DFT results

Calculations on N on O's site in amorphous In-Ga-Zn oxide (In:Ga:Zn = 1:3:2) (at an O site originally bonded to Ga at 1.82 Å, Ga at 1.83 Å, Zn at 1.99 Å) with HSE (remark: a learned potential made the glass; not checked against measurements, and a related check on crystals missed; a single hole may be bound too weakly; one site in one model) yield an effective correlation energy U of 0.03 eV.